LaYH₂O₄ (space group P1̄) ((2,2) superlattice) was studied in DFT-r2SCAN, where its mean bond length at the Y site for 7-fold coordination equals 2.361 Å.